crystal & space group & case & method & remark & result \\
\hline
monoclinic Sn₄GeS₃Te₂ & Cm & +4.5% [010] uniaxial strain & DFT-PBEsol & - & energy relative to the unstrained structure 9.194 meV/atom; uniaxial stress (tension positive) 2.573 GPa \\
FeLa2BiO6 & R-3 & +1.6% uniaxial strain along [1-100] & MACE-MPA-0 (machine-learned potential) & - & energy relative to the unstrained structure 1.307 meV/atom; uniaxial stress (tension positive) 1.728 GPa \\
C & - & sheet, +0.8% biaxial strain in its plane & SCAN & - & energy relative to the unstrained structure 4.199 meV/atom; average in-plane stress (tensile positive) 3.338 N/m \\
PtNiGeSi & P21 & +3% biaxial strain in the (100) plane & DFT (r2SCAN) & doubtful: it includes the strain energy of another functional's geometry & energy relative to the unstrained structure 3.436 meV/atom \\
trigonal WNbSe₂Te₂ & P3m1 & (0001)-plane biaxial strain: +0.8% & rev-vdW-DF2 & - & energy relative to the unstrained structure 1.376 meV/atom; mean in-plane stress σ∥ (positive = tensile) 1.265 GPa \\
A15 Ta₃Au & Pm-3n & (001)-plane biaxial strain: +0.75% & EAM (force field) & - & energy relative to the unstrained structure 2.029 meV/atom; mean in-plane stress σ∥ (positive = tensile) 2.272 GPa \\
cubic SnSe₂O₆ & Pa-3 & +1.5% [001] uniaxial strain, lateral dimensions fixed & DFT (r2SCAN) & - & energy relative to the unstrained structure 0.266 meV/atom; uniaxial stress (tension positive) 0.828 GPa \\
Ti2TaRu3 & Cmmm & +1.5% shear strain between [001] and [100] & PET-OMAD-S (machine-learned potential) & - & energy relative to the unstrained structure 0.975 meV/atom; shear stress σs 1.394 GPa \\
monoclinic Ta₂NbVO₁₀ & Pm & +1% [100] uniaxial strain & MACE-MPA-0 (machine-learned potential) & - & energy relative to the unstrained structure 0.655 meV/atom; uniaxial stress (tension positive) 1.434 GPa \\
anatase titanium(IV) oxide & I4₁/amd & +1% [110] uniaxial strain & GFN1-xTB (tight binding) & - & energy relative to the unstrained structure 0.591 meV/atom; uniaxial stress (tension positive) 1.852 GPa \\
tetragonal ScAlN₂ & P4/mmm & ε_biax = +3% in the (100) plane, all other strains zero & PET-MAD-S 1.6+D3(BJ) (machine-learned potential) & - & energy relative to the unstrained structure 29.60 meV/atom; mean in-plane stress σ∥ (positive = tensile) 15.09 GPa \\
β-trisilicon tetranitride & - & +4.5% [11-20] uniaxial strain & MACE-MPA-0+D3(BJ) (machine-learned potential) & - & energy relative to the unstrained structure 21.82 meV/atom; uniaxial stress (tension positive) 15.22 GPa \\
orthorhombic Ga₃PAsSb & Imm2 & (001)-plane biaxial strain: -0.5% & DFT-PBEsol & - & energy relative to the unstrained structure 0.474 meV/atom; mean in-plane stress σ∥ (positive = tensile) -0.556 GPa \\
orthorhombic MnFe₂Ni₉ & Cmmm & ε_biax = +3% in the (100) plane, all other strains zero & MEAM (force field) & - & energy relative to the unstrained structure 24.50 meV/atom; mean in-plane stress σ∥ (positive = tensile) 10.76 GPa \\
monoclinic HfWO₅ & Pm & ε_biax = +2% in the (001) plane, all other strains zero & PET-OMAD-S (machine-learned potential) & - & energy relative to the unstrained structure 12.56 meV/atom; mean in-plane stress σ∥ (positive = tensile) 7.076 GPa \\
tetragonal HfZrSi₂O₈ & I-4m2 & (110)-plane biaxial strain: +2% & DFT-PBEsol & - & energy relative to the unstrained structure 8.384 meV/atom; mean in-plane stress σ∥ (positive = tensile) 6.317 GPa \\
monoclinic InGa₇P₅As₃ & Cm & +1% [010] uniaxial strain & MACE-MPA-0 (machine-learned potential) & - & energy relative to the unstrained structure 0.716 meV/atom; uniaxial stress (tension positive) 1.014 GPa \\
Ta & Im-3m & +1% biaxial strain in the (001) plane & PET-OMAD-S (machine-learned potential) & - & energy relative to the unstrained structure 1.211 meV/atom; mean in-plane stress σ∥ (positive = tensile) 1.110 GPa \\
GaAlSb2 & P-4m2 & +3% uniaxial strain along [110] & DFT-PBE & - & energy relative to the unstrained structure 4.662 meV/atom; uniaxial stress (tension positive) 1.698 GPa \\
monoclinic Sc₂GeSiO₇ & Cm & ε_biax = +1.6% in the (001) plane, all other strains zero & hybrid DFT (HSE06) & doubtful: it includes the strain energy of another functional's geometry & energy relative to the unstrained structure 4.203 meV/atom \\
MgZnAsCl & - & 2D slab, +1% equibiaxial in-plane strain & PET-OMAD-S+D3(BJ) (machine-learned potential) & - & energy relative to the unstrained structure 1.905 meV/atom; average in-plane stress (tensile positive) 0.900 N/m \\
tetragonal HfZr₃O₈ & P-4m2 & (110)-plane biaxial strain: -0.8% & DFT-PBEsol & - & energy relative to the unstrained structure 2.080 meV/atom; mean in-plane stress σ∥ (positive = tensile) -3.579 GPa \\
trigonal platinum disulphide & P-3m1 & (0001)-plane biaxial strain: +1.6% & PET-MAD-S 1.6+D3(BJ) (machine-learned potential) & doubtful: it relaxed to a cell whose proportions differ from the given one's by over 8% & energy relative to the unstrained structure 5.453 meV/atom; mean in-plane stress σ∥ (positive = tensile) 2.968 GPa \\
monoclinic CSi₉ & Cm & -1.2% [001] uniaxial strain & DFT (r2SCAN) & - & energy relative to the unstrained structure 1.838 meV/atom; uniaxial stress (tension positive) -2.760 GPa \\